Task: estimate the r²SCAN result for the (110) surface of YAl (Pm-3m) (5.0 Å film).
Answer: surface formation energy 1.12 J m-2

Task: estimate the r2SCAN+D4 result for the (010) surface plane of Cs$_{2}$Cd$_{2}$OSe$_{2}$ (C2/m, #12) (thickness t = 10.8 Å).
Answer: ionization potential 4.59 eV

Task: estimate the r²SCAN result for the (010) surface plane of CsVCl$_{6}$ (C2/m, #12) (thickness t = 17.2 Å).
Answer: EA 6.40 eV

Task: estimate the r2SCAN+D3(BJ) result for La$_{6}$CSb$_{2}$ (Fm$\bar{3}$m, #225).
Answer: density of states N(E) averaged over approximately E$_{F}$ ± 0.2 eV 1.191 states/eV per atom

Task: estimate the HSE06 result for a nitrogen dopant on an oxygen site (site 2 of 4) in Cs$_{2}$Li$_{2}$TiO$_{4}$ (P$\bar{1}$, #2) (1 of 16 replaced).
Answer: energy of substitution 5.41 eV

Task: estimate the HSE06 result for Ni$_{5}$InTe (P4/mmm, #123).
Answer: density of states N(E) averaged over approximately E$_{F}$ ± 0.4 eV 0.388 states/eV per atom

Task: estimate the r²SCAN result for HfTiSi (Pnma, #62).
Answer: density of states N(E) averaged over approximately E$_{F}$ ± 0.4 eV 0.845 states/eV per atom

Q: What does LDA give for Co$_{5}$Si$_{3}$ (P6$_{3}$/mcm, #193)?
A: The density of states N(E) averaged over approximately E$_{F}$ ± 0.4 eV is 1.077 states/eV per atom, the spin polarisation in the vicinity of the Fermi level is -29.52 % and the largest on-site spin moment is 0.599 Bohr magnetons.